When CsSbSe2 in P21/c is calculated with PBE0, the lattice parameter a is 7.970 angstrom, the cell length b is 10.379 angstrom, the c lattice constant is 7.402 angstrom and the unit-cell angle β is 101.49 °.